Q: What does MACE-MPA-0 (machine-learned potential) give for HfMg4O8Sn (space group P2/m) (remark: without LO-TO splitting)?
A: The highest phonon wavenumber at q = 0 (without LO–TO splitting) is 689 cm^-1.

Q: What does GGA-PBEsol give for C5Hf2Si3 (space group P3m1) (+3% equibiaxial strain in (11-20))?
A: The length of lattice vector a is 3.318 Å, the unit-cell parameter c is 13.94 Å, the density is 6.410 g/cm^3, the mean nearest-neighbour distance is 1.985 Å, the shortest Si–X distance (X in the first shell) is 1.894 Å and the largest Si–ligand distance in the first coordination shell is 2.030 Å.